First-principles data

Q: What does DFT-r2SCAN give for Zr solute at the Σ5(210)[001] STGB in fcc Cu (replacing the most tightly squeezed copper atom, one solute atom for every 0.86 nm²) (remark: this method missed its lab check)?
A: The energy change on moving the solute from a substitutional site in bulk Cu to the segregation site is 0.00 eV.